substitutional Mn on the Co sublattice at the Σ9 (221)[1-10] symmetric tilt boundary in fluorite CoSi2 (0.79 solute atoms per nm²) was studied in PBEsol + Landauer transport (remark: the same calculation in r2SCAN missed its lab check on pure metals' clean boundaries; a lower, rearranged form isn't counted; what a magnetic solute adds depends strongly on the functional; the functionals differ on the solute's moment; may not be converged; its magnetic state is unsure), where its specific resistance for spin-up electrons equals 3.44 fΩ m² and its spin-down areal resistance equals 3.33 fΩ m².